Calculated properties

Compound, Space group, System, Theory, Remark, Energy of substitution [eV]
Hf2ZnC, No. 194, "silicon incorporated on the carbon sublattice (Si_{C}), on 1 of 8 sublattice sites", vdW-DF-cx, doubtful: it includes the strain energy of another functional's geometry, 3.25